Calculated properties

Compound  Case  Functional  Remark  Orders of magnitude in uptake-rate ratio, TiN(100) over SiO₂, at 250 °C  Orders of magnitude in uptake-rate ratio, TiN(100) over SiO₂, at 400 °C  Orders of magnitude in uptake-rate ratio, TiN(100) over SiO₂, at 550 °C
bare TiN(100) surface versus an amorphous SiO₂ surface with 4.1 OH per nm²  initial uptake of MoCl5 after the inhibitor trimethoxy(propyl)silane (100 Pa; a full layer wherever it stays), precursor at 10 Pa  transition-state theory on r²SCAN+rVV10 (no better than guessing on published processes)  this method missed its lab check on sticking probabilities; first steps on ideal surfaces, not a film's selectivity; one patch of a glass that a learned potential made; the slab has a lower form; this approach missed its lab check on selectivity; uptake on SiO2 may be too low; uptake on TiN(100) may be too high  1.0  1.8  2.2